Calculated properties

According to hybrid DFT (HSE06), Al on Mg's site in Cu2MgSiSe2S2 (Fmm2) (remark: further charges may be stable) has a (0/1+) defect level above the top of the valence band of 2.02 eV, a (0/1+) defect level below the bottom of the conduction band of 0.39 eV, a (1-/0) defect level above the top of the valence band of 2.21 eV and a (1-/0) defect level below the bottom of the conduction band of 0.20 eV.